Calculated properties

Calculations on the (010) face of CsRb$_{2}$SSe$_{3}$V (Pnma) (slab: large) with the study of adsorption in HSE06+D4 (starting from r²SCAN+rVV10's structures) yield a ΔE_H* (HSE06+D4) of 0.17 eV. Calculations on the (100) surface of rock-salt YP (Fm-3m) with the study of adsorption in HSE06+D4 (starting from r²SCAN's structures) yield a ΔE_H* (HSE06+D4) of 0.62 eV, an energy of adsorption of CO from the D4-corrected HSE06 hybrid functional of -0.55 eV and a HSE06-D4 adsorption energy of H relative to that of CO of 1.18 eV. With the study of adsorption in HSE06+D4 (starting from r²SCAN+D4's structures), we obtain for the (100) surface of Ba3VSe5 (I4/mcm) (slab: large) a ΔE_H* (HSE06+D4) of -0.29 eV. With the study of adsorption in HSE06+D4 (starting from r²SCAN's structures), we obtain for the (01-18) surface of Hf4C3N (R-3m) a ΔE_H* (HSE06+D4) of -0.42 eV. Calculations on the (131) face of Ag$_{5}$Cu (Cmmm) with the study of adsorption in HSE06+D4 (starting from r²SCAN's structures) yield a ΔE_H* (HSE06+D4) of -0.09 eV, an energy of adsorption of CO from the D4-corrected HSE06 hybrid functional of -0.77 eV and a HSE06-D4 adsorption energy of H relative to that of CO of 0.68 eV. Calculations on the (010) face of As$_{6}$BeSi$_{3}$Zn$_{2}$ (Fdd2) with the study of adsorption in HSE06+D4 (starting from r²SCAN's structures) yield a ΔE_H* (HSE06+D4) of -0.24 eV. With the study of adsorption in HSE06+D4 (starting from r²SCAN's structures), we obtain for the (001) face of CuIr (P4/nmm) (remark: on one of two sides that nearly tie) a ΔE_H* (HSE06+D4) of -0.19 eV and a HSE06-D4 adsorption energy of H relative to that of CO of 0.97 eV. Calculations on the (111) face of NiSn$_{2}$ (Fm-3m) with the study of adsorption in HSE06+D4 (starting from r²SCAN's structures) yield a ΔE_H* (HSE06+D4) of -0.06 eV, an energy of adsorption of CO from the D4-corrected HSE06 hybrid functional of -0.95 eV and a HSE06-D4 adsorption energy of H relative to that of CO of 0.89 eV. With the study of adsorption in HSE06+D4 (starting from r²SCAN's structures), we obtain for the (0001) face of Ba$_{5}$Nb$_{3}$O$_{13}$ (P6$_{3}$/m) a ΔE_H* (HSE06+D4) of -2.78 eV. With the study of adsorption in HSE06+D4 (starting from r²SCAN's structures), we obtain for the (001) face of Ni$_{2}$Sn$_{5}$ (P4/nmm) a ΔE_H* (HSE06+D4) of 0.45 eV. Calculations on the (001) face of Al$_{7}$GeRu$_{8}$Ta$_{2}$ (Amm2) with the study of adsorption in HSE06+D4 (starting from r²SCAN's structures) yield a ΔE_H* (HSE06+D4) of -0.60 eV. With the study of adsorption in HSE06+D4 (starting from r²SCAN's structures), we obtain for the (001) surface of Ni5Sn12 (P4/mmm) a ΔE_H* (HSE06+D4) of 0.39 eV. With the study of adsorption in HSE06+D4 (starting from r²SCAN's structures), we obtain for the (0001) face of Al$_{6}$C$_{3}$N$_{2}$ (R-3m) (remark: at this coverage) a ΔE_H* (HSE06+D4) of 0.94 eV. Calculations on the (010) face of AlMoSi (Fdd2) with the study of adsorption in HSE06+D4 (starting from r²SCAN's structures) yield a ΔE_H* (HSE06+D4) of -0.60 eV, a ΔE_N* (HSE06+D4) of -1.31 eV and a ΔE_H* − ΔE_N* at the HSE06-D4 level of 0.71 eV.